Simulation summary

1. bare W(110), reacted H2 (split into 2 × H (on W)), coverage 0.88 per nm²: r2SCAN on r2SCAN+rVV10 geometries (remark: other products may be lower) work function after adsorption 4.86 eV